Compound, Space group, System, Functional, Result
hcp Cd, P63/mmc, "-4.5% biaxial strain in the (0001) plane, other dimensions held", DFT (PBEsol), average nearest-neighbor distance 2.795 Å; smallest first-neighbour distance of cadmium 2.795 Å; longest Cd bond length in the first coordination shell 3.244 Å
InAlAsP, Pmm2, fixed InGaAsP cell, DFT (PBEsol), average nearest-neighbor distance 2.449 Å; average Al-site bond length (4 nearest neighbors) 2.428 Å
CoPtNi2Si4, P2_1/m, "ε_biax = +1.6% in the (001) plane, all other strains zero", DFT (PBE), average nearest-neighbor distance 2.332 Å; smallest first-neighbour distance of cobalt 2.314 Å; longest Co bond length in the first coordination shell 2.849 Å
Ba3HfSn2O9, P4/mmm, on the lattice of Ba3HfTi2O9, DFT (PBE), average nearest-neighbor distance 2.217 Å; average Sn-site bond length (6 nearest neighbors) 2.049 Å
Ta2Ag, P-3m1, fixed Mo2Ag cell, DFT (PBE), average nearest-neighbor distance 2.628 Å; average Ta-site bond length (14 nearest neighbors) 2.949 Å
TaWN2, P-6m2, "ε_biax = -2.25% in the (10-10) plane, all other strains zero", DFT (PBEsol), average nearest-neighbor distance 2.155 Å; smallest first-neighbour distance of nitrogen 2.148 Å; longest N bond length in the first coordination shell 2.181 Å
HfBiCl, -, "isolated sheet, +2% in-plane biaxial strain", DFT (PBE), average nearest-neighbor distance 2.796 Å; distance between the outermost atomic planes 4.167 Å; smallest first-neighbour distance of hafnium 2.625 Å; longest Hf bond length in the first coordination shell 2.625 Å
hcp copper, -, "ε_biax = +2% in the (0001) plane, all other strains zero", DFT (PBEsol), average nearest-neighbor distance 2.549 Å; smallest first-neighbour distance of copper 2.549 Å; longest Cu bond length in the first coordination shell 2.564 Å
ordered In1.5Ga0.5O3, R3, sheared by +2.25% between the [0001] and [11-20] axes, DFT (PBE), average nearest-neighbor distance 2.074 Å; smallest first-neighbour distance of oxygen 1.987 Å; longest O bond length in the first coordination shell 2.343 Å
GaSbP2, P-4m2, fixed GaAlP2 cell, DFT (PBEsol), average nearest-neighbor distance 2.304 Å; average Sb-site bond length (4 nearest neighbors) 2.502 Å
HfZr2SiO8, Pmm2, on the lattice of HfZr2TiO8, DFT (PBEsol), average nearest-neighbor distance 2.000 Å; average Si-site bond length (4 nearest neighbors) 1.938 Å
GeBiGaS4, R3m, fixed GeBiSbS4 cell, rev-vdW-DF2, average nearest-neighbor distance 2.608 Å; average Ga-site bond length (6 nearest neighbors) 2.621 Å
InCr3O4Cl4, -, "isolated sheet, -1.5% in-plane biaxial strain", DFT (PBEsol), average nearest-neighbor distance 2.094 Å; distance between the outermost atomic planes 5.269 Å; smallest first-neighbour distance of chromium 1.933 Å; longest Cr bond length in the first coordination shell 2.035 Å
3C-SiC, F-43m, "+3% biaxial strain in the (001) plane, other dimensions held", DFT (PBE), average nearest-neighbor distance 1.938 Å; smallest first-neighbour distance of silicon 1.938 Å; longest Si bond length in the first coordination shell 1.938 Å
Bi4Sb2Te9, -, "isolated sheet, +1% in-plane biaxial strain", DFT (PBEsol), average nearest-neighbor distance 3.047 Å; distance between the outermost atomic planes 7.423 Å; smallest first-neighbour distance of tellurium 2.971 Å; longest Te bond length in the first coordination shell 3.238 Å
InGa4YN6, P3m1, "ε_biax = -1.5% in the (0001) plane, all other strains zero", DFT (PBEsol), average nearest-neighbor distance 1.966 Å; smallest first-neighbour distance of gallium 1.912 Å; longest Ga bond length in the first coordination shell 1.989 Å